Calculated properties

Task: estimate the r²SCAN+U result for orthorhombic Sr(VO)₂(PO₄)₂ [Fdd2, orthorhombic].
Answer: thermal-conductivity-weighted median phonon mean free path Λ50 at room temperature (Boltzmann transport, r2SCAN with Hubbard U) 34.3 nm and Γ_4ph/Γ_total of heat-carrying phonons at room temperature (r2SCAN+U, BTE) 6.8 %

Task: estimate the r²SCAN+U result for monoclinic Hg₂Ni₃TeO₈ [P2/c, monoclinic].
Answer: thermal-conductivity-weighted median phonon mean free path Λ50 at room temperature (Boltzmann transport, r2SCAN with Hubbard U) 93.7 nm and Γ_4ph/Γ_total of heat-carrying phonons at room temperature (r2SCAN+U, BTE) 5.0 %